Simulation summary

formula	case	theory	La–N interatomic distance (central atom to ligand) [Å]	angle between two La–N bonds [degrees]
gaseous La(NMe2)3⁻	doublet, anion of: tris(dimethylamido)lanthanum	ωB97X-D3(BJ)	2.340	108